Calculated properties

Q: What does r²SCAN+rVV10 give for polar orthorhombic (Pca21) HfO2 with Y on 6.25% of the cation sites and Ta on 6.25% of the cation sites ((001) film at +2% biaxial strain, one quasi-random Hf28Y2Ta2O64 cell)?
A: The mean interatomic distance from Hf to its bonded neighbors is 2.142 angstrom and the mean interatomic distance from Ta to its bonded neighbors is 2.045 angstrom.

Task: estimate the r²SCAN+rVV10 result for monoclinic P21/c HfO2 co-doped with La (6.25%) and Ta (6.25%) on the cation sublattice (epitaxially strained to the (001) plane of the polar phase at 0% biaxial strain, in its own lowest-energy orientation, single Hf28La2Ta2O64 SQS).
Answer: mean interatomic distance from Hf to its bonded neighbors 2.127 angstrom